Simulation summary

Ru in place of one Si atom in the top plane of the Si-terminated IrSi(011) surface, axes b < a < c
functional: rev-vdW-DF2
remark: this method missed its lab check on pure metals
substitution energy of Ru for Si relative to bulk Ru and bulk Si: 2.95 eV

scission of the Si-N bond of Si(NH2)F2-NH2 (a Si3N4 model cluster) by OH⁻ in aqueous solution, 3 additional explicit water molecules, 1 M etchant, associative mechanism
functional: DLPNO-CCSD(T)/CBS//B3LYP-D4 plus ωB97M-V/SMD solvation
remark: this method missed its lab check; the change with temperature is unreliable; ωB97M-V's Si-N barriers are far below those from measured etch rates
log10 of the pseudo-first-order Eyring rate constant per bond in s⁻¹ at 80 °C and 1 mol/L etchant: 4.7

step Ru(CH3)* + H* ⟶ CH4* + Ru* on the Ru(0001) slab
functional: harmonic transition-state theory on rev-vdW-DF2
remark: this method missed its lab check on barriers; only an estimate, as no saddle converged
log10 of the forward rate coefficient in s⁻¹ per surface site at 200 °C, for unit coverages of the reactants: 3.8
log10 of the forward rate coefficient in s⁻¹ per surface site at 300 °C, for unit coverages of the reactants: 5.4
log10 of the forward rate coefficient in s⁻¹ per surface site at 400 °C, for unit coverages of the reactants: 6.5
common logarithm of the rate constant of the back reaction in s⁻¹ per site, at 300 °C and unit coverages: 8.2

AlN (aluminum nitride), Al_N defect, charge 0, spin 1, about C3v symmetry, nucleus: Al with 4 N at 1.87 to 1.90 Å, 4.88 Å from the atom with the most spin, mean of 6 alike
functional: r²SCAN on HSE06 geometries
²⁷Al quadrupolar coupling constant: 2.66 MHz
site spin magnetisation (Voronoi-cell integration): 0.008 electrons